Calculated properties

[PBEsol] Bi1 Fr1 N2 (Fd-3m, #227): volume = 27.6 Å³ per atom